{"compound": "KCuF3", "space_group": "Pm-3m", "system": "Cl substituting for F, 8.33% Cl", "method": "HSE06", "remark": "doubtful: the cells may differ in a second way, such as a distortion that only some of them made, so their differences needn't come from the stated change", "density of states within about 0.4 eV of the Fermi level [states/eV per atom]": 0.171}
{"compound": "CaRhGeSi2", "space_group": "No. 107", "method": "PBEsol", "density of states within about 0.4 eV of the Fermi level [states/eV per atom]": 0.370}
{"compound": "Rh2ZnIn5", "space_group": "P42/m", "method": "vdW-DF3-opt2", "density of states within about 0.4 eV of the Fermi level [states/eV per atom]": 0.334}
{"compound": "CaAg3Ga2", "space_group": "No. 191", "system": "neutral Ga-on-Ag antisite, 36-atom supercell", "method": "PBEsol", "density of states within about 0.4 eV of the Fermi level [states/eV per atom]": 0.391}
{"compound": "La4PtSeS2", "space_group": "No. 10", "system": "P on the Se site, on 1 of 4 sublattice sites", "method": "optB88-vdW", "density of states within about 0.4 eV of the Fermi level [states/eV per atom]": 0.620}
{"compound": "NbAuAl", "space_group": "P-6m2", "method": "v2-sregTM", "density of states within about 0.4 eV of the Fermi level [states/eV per atom]": 0.620}
{"compound": "MgTiCu4In2", "space_group": "No. 123", "method": "PBEsol", "density of states within about 0.4 eV of the Fermi level [states/eV per atom]": 0.350}
{"compound": "La3IrPt2", "space_group": "C2/m", "system": "Ag substituting for Pt (site 2 of 2), 1 in 12", "method": "PBEsol", "density of states within about 0.4 eV of the Fermi level [states/eV per atom]": 0.612}
{"compound": "ZrGaSe", "space_group": "No. 129", "system": "P on the Se site, on 1 of 8 sublattice sites", "method": "SCAN", "density of states within about 0.4 eV of the Fermi level [states/eV per atom]": 0.403}
{"compound": "Au2Ag7", "space_group": "No. 162", "method": "WC", "density of states within about 0.4 eV of the Fermi level [states/eV per atom]": 0.257}
{"compound": "Sn3Ge7Si2", "space_group": "No. 5", "system": "neutral Ge vacancy (site 3 of 6), 36-atom supercell", "method": "r2SCAN", "density of states within about 0.4 eV of the Fermi level [states/eV per atom]": 0.173}
{"compound": "Sc2Pt4AlGe", "space_group": "Amm2", "system": "neutral Al-on-Pt antisite (next to 1 Al, 2 Ge, 4 Pt and 4 Sc), 24-atom cell", "method": "HSE06", "density of states within about 0.4 eV of the Fermi level [states/eV per atom]": 0.256}
{"compound": "MoPt9In2", "space_group": "No. 123", "system": "Zn on the Pt site (site 3 of 4), on 1 of 18 sublattice sites", "method": "r2SCAN", "density of states within about 0.4 eV of the Fermi level [states/eV per atom]": 0.553}
{"compound": "WC-type RuB", "system": "N on the B site, with 25% nitrogen", "method": "BEEF-vdW", "density of states within about 0.4 eV of the Fermi level [states/eV per atom]": 0.444}
{"compound": "YTaN2", "space_group": "No. 166", "system": "O on the N site, on 1 of 14 sublattice sites", "method": "optB88-vdW", "density of states within about 0.4 eV of the Fermi level [states/eV per atom]": 0.338}
{"compound": "ScRu3Sn2", "space_group": "No. 164", "method": "r2SCAN", "remark": "doubtful", "density of states within about 0.4 eV of the Fermi level [states/eV per atom]": 0.468}